Compound; Symmetry; Case; Functional; Result; measured
Ca2N2S; C2/c; -; vdW-DF2; density of states within about 0.4 eV of the Fermi level 0.534 states/eV per atom; -
TiNi4; R-3m; -; r2SCAN; bulk modulus 179 GPa; -
cinnabar-type mercuric telluride; -; -1.2% uniaxial deformation along [0001]; HSE06; "onset of strong absorption (10 per μm) 2.368 eV; reflectance at 589 nm 35.76 %; refractive index at 589 nm 3.968; extinction coefficient at 589 nm 0.156; refractive index at 193 nm 1.073; extinction coefficient at 193 nm 1.683"; unstrained HgTe (F-43m): refractive index = 3.7
LaCdIn2Al4; P4/mmm; -1.5% uniaxial deformation along [110]; HSE06; calculated band gap 0.00 eV; -